Within GGA-PBE, Hf3ZrO8 [P-4m2] (+2% biaxial strain in the (100) plane, other dimensions held) is found to have a ΔE vs. the undeformed cell of 8.873 meV/atom and a ⟨σ_∥⟩ (tension positive) of 6.332 GPa. Within GGA-PBE, cubic Co3Te4 [Fd-3m] (biaxial ε_∥ = +2%, (001) plane) (remark: doubtful) is found to have a ΔE vs. the undeformed cell of 5.942 meV/atom. orthorhombic ordered Mg0.25Zn0.75O [Pmm2] (-1.6% [100] uniaxial strain) was studied in PBE+U, where its ΔE vs. the undeformed cell equals 1.362 meV/atom and its applied uniaxial stress (σ > 0 for tension) equals -2.257 GPa. A sheet of Nb4Te3SSe4 (+3.2% uniaxial strain along a shortest lattice vector) was studied in LDA, where its ΔE vs. the undeformed cell equals 6.862 meV/atom and its in-plane uniaxial stress (+ tensile, − compressive) equals 2.172 N/m. A 2D form of tungsten ditelluride (uniaxially strained by +3% along a shortest lattice vector, transverse dimensions unchanged) was studied in PET-OMAD-S (machine-learned potential), where its ΔE vs. the undeformed cell equals 8.612 meV/atom and its in-plane uniaxial stress (+ tensile, − compressive) equals 2.512 N/m. orthorhombic ordered Ta0.5Nb0.5P [Imm2] (+1% [100] uniaxial strain) was studied in MACE-MPA-0 (machine-learned potential), where its ΔE vs. the undeformed cell equals 1.445 meV/atom and its applied uniaxial stress (σ > 0 for tension) equals 2.968 GPa. Within LDA, In4AlP2Sb3 [R3m] (+2.25% biaxial strain in the (0001) plane) is found to have a ΔE vs. the undeformed cell of 9.635 meV/atom and a ⟨σ_∥⟩ (tension positive) of 2.291 GPa. BaSrZr2O6 [Pmm2] (+1.5% biaxial strain in the (001) plane, other dimensions held) was studied in r²SCAN, where its ΔE vs. the undeformed cell equals 7.922 meV/atom and its ⟨σ_∥⟩ (tension positive) equals 5.574 GPa. cubic ordered Sn0.75Si0.25C [P-43m] (under biaxial strain of +2.4% in the (001) plane, other dimensions fixed) was studied in optB86b-vdW, where its ΔE vs. the undeformed cell equals 16.82 meV/atom and its ⟨σ_∥⟩ (tension positive) equals 7.331 GPa. theta-aluminum oxide [C2/m] (under biaxial strain of -4.5% in the (001) plane, other dimensions fixed) was studied in LDA, where its ΔE vs. the undeformed cell equals 52.63 meV/atom and its ⟨σ_∥⟩ (tension positive) equals -21.19 GPa. monoclinic ordered Al0.5Ga1.5O3 [Cm] (biaxial ε_∥ = -1%, (010) plane) was studied in GGA-PBEsol, where its ΔE vs. the undeformed cell equals 2.906 meV/atom and its ⟨σ_∥⟩ (tension positive) equals -3.880 GPa. Within GGA-PBEsol, orthorhombic tin monosulfide [Pnma] (under biaxial strain of -2.4% in the (010) plane, other dimensions fixed) is found to have a ΔE vs. the undeformed cell of 7.804 meV/atom and a ⟨σ_∥⟩ (tension positive) of -2.329 GPa.